DFT results

NbRuIrCu [Pmmm] by DFT-PBEsol => mean atomic volume 14 Å3/atom
AuSi4Sb2 [C2/m] by hybrid DFT (HSE06) => mean atomic volume 21 Å3/atom